Be1 Br1 I3 Zn1 in P1 by r²SCAN+D3(BJ) => lowest optical-branch frequency at the BZ center (negative for an imaginary mode) 41.27 1/cm
Mg1 Rh5 in R32, (0001) plane strained biaxially by +2.4% by r2SCAN meta-GGA => lowest optical-branch frequency at the BZ center (negative for an imaginary mode) 80.68 1/cm
In4 N1 P3 in P3m1 by PET-MAD-S 1.6 (machine-learned potential) => lowest optical-branch frequency at the BZ center (negative for an imaginary mode) 43.40 1/cm
Cl1 Cs1 O6 Ti1 in P312, (0001) plane strained biaxially by -2.4% by r2SCAN meta-GGA => lowest optical-branch frequency at the BZ center (negative for an imaginary mode) -34.75 1/cm, average high-frequency dielectric constant 3.575, directionally averaged long-wavelength refractive index 1.891, birefringence (ne − no) -0.372
zinc fluorotitanate in Fm-3m, (001) plane strained biaxially by -3% by r2SCAN meta-GGA => lowest optical-branch frequency at the BZ center (negative for an imaginary mode) -118.4 1/cm, average high-frequency dielectric constant 2.392, directionally averaged long-wavelength refractive index 1.546, birefringence (ne − no) 0.004
Ca2CuSnN in P4/mmm by MACE-MPA-0 (machine-learned potential) => lowest optical-branch frequency at the BZ center (negative for an imaginary mode) -45.82 1/cm
C5 Hf2 Si3 in Imm2 by DFT (PBEsol) => lowest optical-branch frequency at the BZ center (negative for an imaginary mode) 112.7 1/cm
Bi1 K1 Li2 in Pmmn by DFT-LDA => lowest optical-branch frequency at the BZ center (negative for an imaginary mode) 56.36 1/cm
A15 Ti3Pt, (111) in-plane biaxial strain of +2%, no out-of-plane cell relaxation by DFT (PBEsol) => lowest optical-branch frequency at the BZ center (negative for an imaginary mode) 109.6 1/cm
Bi3SbO2S4 in Cm by MACE-MPA-0+D3(BJ) (machine-learned potential) => lowest optical-branch frequency at the BZ center (negative for an imaginary mode) 43.49 1/cm
GaAlN2 in P4/mmm, at 12 GPa by r2SCAN meta-GGA => lowest optical-branch frequency at the BZ center (negative for an imaginary mode) 251.6 1/cm
Mn3 Rh1 in Pm-3m, (001) plane strained biaxially by +2.25% by AM05 (remark: doubtful) => lowest optical-branch frequency at the BZ center (negative for an imaginary mode) 20.72 1/cm